Simulation summary

r2SCAN+rVV10 gives one Ne atom in MgSiO3 in non-crystalline form (at one cell's bottleneck, in a ring of 4 Mg, 1 Si and 5 O atoms, centred 2.02 Å from the nearest atom of the undisturbed glass, closest contact Ne to Mg 2.27 Å) (remark: not checked against measurements; a learned potential made the glass; bonds of the glass change; counted from a lower form of the glass) a barrier to permeation (highest point of the easiest path through the glass, relative to the free gas) of 1.31 eV, a barrier to diffusion (highest point of the easiest path through the glass, relative to the lowest site) of 1.45 eV and a zero-point correction to the barrier to permeation of 0.04 eV.

rev-vdW-DF2 on r2SCAN+rVV10 geometries predicts that one He atom in amorphous TiSi2O6 (at one cell's bottleneck, in a ring of 2 Ti, 4 Si and 6 O atoms, centred 2 Å from the nearest atom of the undisturbed glass, closest contact He to O 2.32 Å) (remark: not checked against measurements; a learned potential made the glass) has a barrier to permeation (highest point of the easiest path through the glass, relative to the free gas) of 0.32 eV.

PBE0-D3(BJ) on r2SCAN+rVV10 geometries gives one H2O molecule in SnO2 in non-crystalline form (remark: not checked against measurements; a learned potential made the glass; for the intact gas, which may also react with the glass; may be too low, as a cell with no path isn't counted; in some cells the barrier is only a lower bound for its path) a barrier to permeation (highest point of the easiest path through the glass, relative to the free gas, median from one cell) of 2.73 eV and a barrier to diffusion (highest point of the easiest path through the glass, relative to the lowest site, median from one cell) of 3.33 eV.

r2SCAN+rVV10 gives one Ne atom in GeS2 in non-crystalline form (closest guest–host pair Ne···S at 2.78 Å, in one cell's bottleneck centred 2.69 Å from the nearest atom of the glass without the guest) (remark: not checked against measurements; a learned potential made the glass; the top is approximate, as no saddle converged) a barrier to permeation (highest point of the easiest path through the glass, relative to the free gas) of 0.13 eV, a barrier to diffusion (highest point of the easiest path through the glass, relative to the lowest site) of 0.26 eV and a zero-point correction to the barrier to permeation of 0.02 eV.